DFT results

[HSE06 ΔSCF on r2SCAN+rVV10 geometries] hydroxylated monoclinic HfO2(-111), with 2.3 terminal OH and 2.3 bridging OH per nm², C atom (in C6H16HfN2; bonded to 3 H and N; C-N 1.47 Å) of the adsorbed product of the step O-H* + O-Hf(NEtMe)3* → (O)2Hf(NEtMe)2* + HNEtMe (earlier: Hf(NEtMe)4 binds at O-H and loses NEtMe as HNEtMe), coverage 0.76 per nm² (remark: not checked against measurements; the product may have lower forms): core-level C 1s binding-energy shift (relative to C bonded to 3 H and N in gaseous Hf(NEtMe)4, a mean over 4 such atoms) = -0.99 eV
[r2SCAN on HSE06 geometries] 4H-SiC (P63mc), O on C's site next to Ti on Si's site, 4H polytype, charge +1, spin 1/2, on the hexagonal site of C and the quasi-cubic site of Si, about Cs symmetry, nucleus: C with 3 Si at 1.83 to 1.85 Å and 1 Ti at 2.00 Å, 2.0 Å from the atom with the most spin, mean of 2 alike: net spin on the atom (in its Voronoi cell) = -0.006 electrons
[PBEsol on HSE06 geometries] magnesia, Cr_Mg defect, charge +2, spin 1, about C2h symmetry, nucleus: Mg with 6 O at 2.06 to 2.14 Å, 3.01 Å from the atom with the most spin, mean of 8 alike (remark: the isotropic part lacks core polarization): isotropic ²⁵Mg hyperfine coupling a = -1.18 MHz, axial ²⁵Mg hyperfine coupling b (A∥ = a + 2b) = -0.22 MHz
[r2SCAN+rVV10] single Fe atom adsorbed at a close-packed step of Ir(100): energy at the step's foot relative to the terrace = -0.223 eV